Calculated properties

According to r²SCAN ΔSCF on r²SCAN+rVV10 geometries, a Si atom (in C5H14OSbSeSi; bonded to 3 C and Se) of the adsorbed product of the step O-Sb(OEt)2* + Se(SiMe3)2 → O-Sb(OEt)(Se(SiMe3))* + SiMe3(OEt) (earlier: Sb(OEt)3 binds at O-H and loses OEt as EtOH) on α-cristobalite SiO2(101) with 4.9 single silanols per nm² (coverage 0.61 per nm²) (remark: its lab check passed, but had no case like this; the product may have lower forms) has an initial-state part of the Si 2p3/2 shift (relative to the substrate's own line) of -1.80 eV.
At the r²SCAN ΔSCF on r²SCAN+rVV10 geometries level, a Si atom (bonded to 3 N and C) of intact adsorbed SiMe(NMe2)3 on clean Cu(111) surface (coverage 1.14 per nm²) (remark: not checked against measurements) shows an initial-state part of the Si 2p3/2 shift (relative to Si bonded to 3 N and C in gaseous SiMe(NMe2)3, after adding the adsorbate-free surface's work function) of 2.55 eV.